With PBEsol, we obtain for CsAgO (Cmcm) a lowest optical vibration at Γ of -18 cm⁻¹ and a highest vibration at Γ, without the longitudinal shift of 518 cm⁻¹.
With r2SCAN+rVV10, we obtain for ZrSnS4 (P2/m) a lowest optical vibration at Γ of 45 cm⁻¹ and a highest vibration at Γ, with the longitudinal shift of 353 cm⁻¹.
Calculations on double perovskite Ba2YSbO6 with r2SCAN+rVV10 yield a lowest optical vibration at Γ of 20 cm⁻¹ and a highest vibration at Γ, with the longitudinal shift of 770 cm⁻¹.
Calculations on LiPt2S3 (P63mc) with r2SCAN+rVV10 yield a lowest optical vibration at Γ of 25 cm⁻¹ and a highest vibration at Γ, with the longitudinal shift of 362 cm⁻¹.
Calculations on Cs2NaGaAs2 (Ibam) with r2SCAN+rVV10 yield a lowest optical vibration at Γ of 49 cm⁻¹ and a highest vibration at Γ, with the longitudinal shift of 226 cm⁻¹.
With r2SCAN+rVV10, we obtain for Rb2PtAs2 (Cmcm) a lowest optical vibration at Γ of 32 cm⁻¹ and a highest vibration at Γ, with the longitudinal shift of 292 cm⁻¹.
Calculations on LuOI (P4/nmm) with r2SCAN+rVV10 yield a lowest optical vibration at Γ of 53 cm⁻¹, a highest vibration at Γ, with the longitudinal shift of 567 cm⁻¹ and a least principal static permittivity of 5.78.
With r2SCAN+rVV10, we obtain for CsYZnTe3 (Cmcm) a lowest optical vibration at Γ of 30 cm⁻¹ and a highest vibration at Γ, with the longitudinal shift of 203 cm⁻¹.
With PBEsol, we obtain for Li7BaZn (Pmm2) a lowest optical vibration at Γ of 46 cm⁻¹, a highest vibration at Γ, without the longitudinal shift of 364 cm⁻¹ and a frequency of Ba in step with its own copies of 54 cm⁻¹.
With r2SCAN+rVV10, we obtain for NaMgF3 (Pnma) a lowest optical vibration at Γ of 102 cm⁻¹ and a highest vibration at Γ, with the longitudinal shift of 605 cm⁻¹.
Calculations on Na2SiP2 (Ibam) with r2SCAN+rVV10 yield a lowest optical vibration at Γ of 79 cm⁻¹ and a highest vibration at Γ, with the longitudinal shift of 505 cm⁻¹.
With r2SCAN+rVV10, we obtain for Rb2TiAs2 (Ibam) a lowest optical vibration at Γ of 57 cm⁻¹ and a highest vibration at Γ, with the longitudinal shift of 374 cm⁻¹.
With r2SCAN+rVV10, we obtain for MgGa2Te4 (I-4) a lowest optical vibration at Γ of 59 cm⁻¹ and a highest vibration at Γ, with the longitudinal shift of 272 cm⁻¹.
With r2SCAN+rVV10, we obtain for CsPbF3 (R3m) a lowest optical vibration at Γ of 32 cm⁻¹, a highest vibration at Γ, with the longitudinal shift of 369 cm⁻¹ and a mean frequency of the polar vibrations of 45 cm⁻¹.
With r2SCAN+rVV10, we obtain for KAlSiO4 (P31c) a lowest optical vibration at Γ of -17 cm⁻¹ and a highest vibration at Γ, with the longitudinal shift of 1137 cm⁻¹.
With r2SCAN, we obtain for Ti3Ta2Mo2Zn (P4/mmm) a lowest optical vibration at Γ of -34 cm⁻¹ and a highest vibration at Γ, without the longitudinal shift of 263 cm⁻¹.
Calculations on KLiSiF6 (F-43m) with r2SCAN+rVV10 yield a lowest optical vibration at Γ of 110 cm⁻¹ and a highest vibration at Γ, with the longitudinal shift of 812 cm⁻¹.
With r2SCAN+rVV10, we obtain for BaSiF6 (R-3m) a lowest optical vibration at Γ of -41 cm⁻¹ and a highest vibration at Γ, with the longitudinal shift of 828 cm⁻¹.
Calculations on SrBi2O4 (R-3m) with r2SCAN+rVV10 yield a lowest optical vibration at Γ of 43 cm⁻¹, a highest vibration at Γ, with the longitudinal shift of 696 cm⁻¹ and a mean frequency of the polar vibrations of 221 cm⁻¹.
With r2SCAN+rVV10, we obtain for LuOBr (P4/nmm) a lowest optical vibration at Γ of 65 cm⁻¹, a highest vibration at Γ, with the longitudinal shift of 599 cm⁻¹ and a least principal static permittivity of 5.58.
With r2SCAN+rVV10, we obtain for NaSi5BO12 (P21) a lowest optical vibration at Γ of 26 cm⁻¹ and a highest vibration at Γ, with the longitudinal shift of 1224 cm⁻¹.
With r2SCAN+rVV10, we obtain for Ge3SiAs4Se4 (Pnn2) a lowest optical vibration at Γ of 25 cm⁻¹ and a highest vibration at Γ, with the longitudinal shift of 441 cm⁻¹.
With r2SCAN+rVV10, we obtain for RuAsP (Pmn21) a lowest optical vibration at Γ of 142 cm⁻¹ and a highest vibration at Γ, with the longitudinal shift of 470 cm⁻¹.
Calculations on Cs2Te3 (Cmc21) with r2SCAN+rVV10 yield a lowest optical vibration at Γ of 27 cm⁻¹ and a highest vibration at Γ, with the longitudinal shift of 167 cm⁻¹.
Calculations on LaBiO2Te (I41/amd) with r2SCAN+rVV10 yield a lowest optical vibration at Γ of 33 cm⁻¹, a highest vibration at Γ, with the longitudinal shift of 504 cm⁻¹ and a mean frequency of the polar vibrations of 76 cm⁻¹.
With r2SCAN+rVV10, we obtain for NaCaLaN2 (P3m1) a lowest optical vibration at Γ of 85 cm⁻¹, a highest vibration at Γ, with the longitudinal shift of 519 cm⁻¹ and a mean frequency of the polar vibrations of 105 cm⁻¹.
With r2SCAN+rVV10, we obtain for K2S3 (Cmc21) a lowest optical vibration at Γ of 64 cm⁻¹ and a highest vibration at Γ, with the longitudinal shift of 468 cm⁻¹.
Calculations on 3R-Lu2CCl2 with r2SCAN+D4 yield a lowest optical vibration at Γ of 91 cm⁻¹, a highest vibration at Γ, with the longitudinal shift of 588 cm⁻¹ and a mean frequency of the polar vibrations of 175 cm⁻¹.
Calculations on K3AgBr4 (R3m) with r2SCAN+rVV10 yield a lowest optical vibration at Γ of 29 cm⁻¹, a highest vibration at Γ, with the longitudinal shift of 173 cm⁻¹ and a mean frequency of the polar vibrations of 72 cm⁻¹.
With r2SCAN+rVV10, we obtain for SnP2O7 (R-3) a lowest optical vibration at Γ of 105 cm⁻¹ and a highest vibration at Γ, with the longitudinal shift of 1278 cm⁻¹.
With r2SCAN, we obtain for YMgIr4 (F-43m) a lowest optical vibration at Γ of 45 cm⁻¹ and a highest vibration at Γ, without the longitudinal shift of 244 cm⁻¹.
Calculations on PaPS (P21/c) with r2SCAN+rVV10 yield a lowest optical vibration at Γ of 52 cm⁻¹ and a highest vibration at Γ, with the longitudinal shift of 362 cm⁻¹.